amorphous InGaZnO4, In atom (neighbours O at 2.11, 2.12, 2.16, 2.18, 2.30 and 2.41 Å; nearest metal Ga at 3.00 Å; 2.46 Å from the defect) at interstitial H (charge +1; as a hydroxyl; nearest metals Zn at 2.3 Å, Zn at 2.5 Å, In at 2.5 Å, In at 2.6 Å and In at 2.8 Å) | DFT (r2SCAN) (remark: not checked against measurements; a learned potential made the glass; without the cell's charged background, about 0.2 eV higher per unit of positive charge; with the core hole its sign may differ) | initial-state In 1s core-level binding energy shift relative to the In average in the defect-free film -0.24 eV | initial-state contribution to the In 1s binding energy shift, referenced to the same atom with no defect present 0.35 eV